DFT results

Within r2SCAN meta-GGA, intermetallic GdPd₂Al₃ in P6/mmm is found to have a spin polarisation of the current, negative for the minority spin of 0.00 %, a lowest plasma frequency of any direction of 4.76 eV, a highest plasma frequency of any direction of 5.05 eV, a resistivity times mean free path of 14.5 10⁻¹⁶ Ω m², a resistivity times mean free path, along the best axis of 14.1 10⁻¹⁶ Ω m² and a resistivity times mean free path, along the worst axis of 15.3 10⁻¹⁶ Ω m².

intermetallic ZrCr₂Al₂₀ in Fd3̄m was studied in r2SCAN meta-GGA, where its spin polarisation of the current, negative for the minority spin equals -15 %, its lowest plasma frequency of any direction equals 2.90 eV, its highest plasma frequency of any direction equals 2.90 eV, its resistivity times mean free path equals 23.6 10⁻¹⁶ Ω m², its resistivity times mean free path, along the best axis equals 23.6 10⁻¹⁶ Ω m² and its resistivity times mean free path, along the worst axis equals 23.6 10⁻¹⁶ Ω m².

Within r2SCAN meta-GGA, Ca₅Ni₁₇Ge₈ (calcium nickel germanide) in Amm2 is found to have a spin polarisation of the current, negative for the minority spin of 0.00 %, a lowest plasma frequency of any direction of 1.50 eV, a highest plasma frequency of any direction of 3.23 eV, a resistivity times mean free path of 22.5 10⁻¹⁶ Ω m², a resistivity times mean free path, along the best axis of 12.9 10⁻¹⁶ Ω m² and a resistivity times mean free path, along the worst axis of 52.6 10⁻¹⁶ Ω m².

Within r2SCAN meta-GGA, Co₄Ga₃Ge (cobalt gallium germanide) in R3 is found to have a spin polarisation of the current, negative for the minority spin of 47 %, a lowest plasma frequency of any direction of 2.31 eV, a highest plasma frequency of any direction of 2.33 eV, a resistivity times mean free path of 21.0 10⁻¹⁶ Ω m², a resistivity times mean free path, along the best axis of 20.1 10⁻¹⁶ Ω m² and a resistivity times mean free path, along the worst axis of 21.5 10⁻¹⁶ Ω m².

Within r2SCAN meta-GGA, intermetallic Cr₃Ir₇ in C2/m is found to have a spin polarisation of the current, negative for the minority spin of 0.00 %, a lowest plasma frequency of any direction of 2.86 eV, a highest plasma frequency of any direction of 4.50 eV, a resistivity times mean free path of 12.9 10⁻¹⁶ Ω m², a resistivity times mean free path, along the best axis of 9.8 10⁻¹⁶ Ω m² and a resistivity times mean free path, along the worst axis of 23.3 10⁻¹⁶ Ω m².

NiIr₃Si₂ (nickel iridium silicide) in P2₁/m was studied in r2SCAN meta-GGA, where its spin polarisation of the current, negative for the minority spin equals 0.00 %, its lowest plasma frequency of any direction equals 2.76 eV, its highest plasma frequency of any direction equals 3.27 eV, its resistivity times mean free path equals 17.2 10⁻¹⁶ Ω m², its resistivity times mean free path, along the best axis equals 15.0 10⁻¹⁶ Ω m² and its resistivity times mean free path, along the worst axis equals 19.0 10⁻¹⁶ Ω m².

Within r2SCAN meta-GGA, beta-Al₉Mn₃Si is found to have a spin polarisation of the current, negative for the minority spin of 39 %, a lowest plasma frequency of any direction of 3.44 eV, a highest plasma frequency of any direction of 3.57 eV, a resistivity times mean free path of 18.5 10⁻¹⁶ Ω m², a resistivity times mean free path, along the best axis of 18.4 10⁻¹⁶ Ω m² and a resistivity times mean free path, along the worst axis of 18.9 10⁻¹⁶ Ω m².

LaAl3Ge3 in P63/mmc was studied in r2SCAN meta-GGA, where its spin polarisation of the current, negative for the minority spin equals 0.00 %, its lowest plasma frequency of any direction equals 1.25 eV, its highest plasma frequency of any direction equals 1.44 eV, its resistivity times mean free path equals 123.2 10⁻¹⁶ Ω m², its resistivity times mean free path, along the best axis equals 117.4 10⁻¹⁶ Ω m² and its resistivity times mean free path, along the worst axis equals 136.7 10⁻¹⁶ Ω m².

fluorite-type copper dialuminide in Fm3̄m was studied in r2SCAN meta-GGA, where its spin polarisation of the current, negative for the minority spin equals 0.00 %, its lowest plasma frequency of any direction equals 8.20 eV, its highest plasma frequency of any direction equals 8.20 eV, its resistivity times mean free path equals 9.2 10⁻¹⁶ Ω m², its resistivity times mean free path, along the best axis equals 9.2 10⁻¹⁶ Ω m² and its resistivity times mean free path, along the worst axis equals 9.2 10⁻¹⁶ Ω m².

Within r2SCAN meta-GGA, Fe5Al6 in Immm is found to have a spin polarisation of the current, negative for the minority spin of 0.00 %, a lowest plasma frequency of any direction of 1.61 eV, a highest plasma frequency of any direction of 2.84 eV, a resistivity times mean free path of 29.5 10⁻¹⁶ Ω m², a resistivity times mean free path, along the best axis of 18.4 10⁻¹⁶ Ω m² and a resistivity times mean free path, along the worst axis of 53.3 10⁻¹⁶ Ω m².

Within r2SCAN meta-GGA, intermetallic CaRh in Cmcm is found to have a spin polarisation of the current, negative for the minority spin of 0.00 %, a lowest plasma frequency of any direction of 1.19 eV, a highest plasma frequency of any direction of 5.07 eV, a resistivity times mean free path of 16.9 10⁻¹⁶ Ω m², a resistivity times mean free path, along the best axis of 11.0 10⁻¹⁶ Ω m² and a resistivity times mean free path, along the worst axis of 160.8 10⁻¹⁶ Ω m².

MnRh4 in I4/m was studied in r2SCAN meta-GGA, where its spin polarisation of the current, negative for the minority spin equals 0.00 %, its lowest plasma frequency of any direction equals 3.66 eV, its highest plasma frequency of any direction equals 4.13 eV, its resistivity times mean free path equals 9.6 10⁻¹⁶ Ω m², its resistivity times mean free path, along the best axis equals 7.8 10⁻¹⁶ Ω m² and its resistivity times mean free path, along the worst axis equals 10.8 10⁻¹⁶ Ω m².

Within r2SCAN meta-GGA, intermetallic CaMn₄Al₈ in I4/mmm is found to have a spin polarisation of the current, negative for the minority spin of 0.00 %, a lowest plasma frequency of any direction of 1.60 eV, a highest plasma frequency of any direction of 1.69 eV, a resistivity times mean free path of 38.3 10⁻¹⁶ Ω m², a resistivity times mean free path, along the best axis of 37.4 10⁻¹⁶ Ω m² and a resistivity times mean free path, along the worst axis of 40.2 10⁻¹⁶ Ω m².

Within r2SCAN meta-GGA, intermetallic ZrMn₄Al₈ in I4/mmm is found to have a spin polarisation of the current, negative for the minority spin of 42 %, a lowest plasma frequency of any direction of 3.00 eV, a highest plasma frequency of any direction of 3.48 eV, a resistivity times mean free path of 19.3 10⁻¹⁶ Ω m², a resistivity times mean free path, along the best axis of 18.1 10⁻¹⁶ Ω m² and a resistivity times mean free path, along the worst axis of 22.2 10⁻¹⁶ Ω m².

Within r2SCAN meta-GGA, W2CuAl5 in P-4m2 is found to have a spin polarisation of the current, negative for the minority spin of 0.00 %, a lowest plasma frequency of any direction of 0.61 eV, a highest plasma frequency of any direction of 1.59 eV, a resistivity times mean free path of 151.8 10⁻¹⁶ Ω m², a resistivity times mean free path, along the best axis of 69.3 10⁻¹⁶ Ω m² and a resistivity times mean free path, along the worst axis of 375.2 10⁻¹⁶ Ω m².

Within r2SCAN meta-GGA, intermetallic Ag₅Al₄ in P1̄ is found to have a spin polarisation of the current, negative for the minority spin of 0.00 %, a lowest plasma frequency of any direction of 5.64 eV, a highest plasma frequency of any direction of 6.30 eV, a resistivity times mean free path of 16.2 10⁻¹⁶ Ω m², a resistivity times mean free path, along the best axis of 15.2 10⁻¹⁶ Ω m² and a resistivity times mean free path, along the worst axis of 17.0 10⁻¹⁶ Ω m².